[r²SCAN+rVV10] CrCuAl [P4/nmm], (100) surface, 8.8 Å film: surface energy = 2.74 J/m2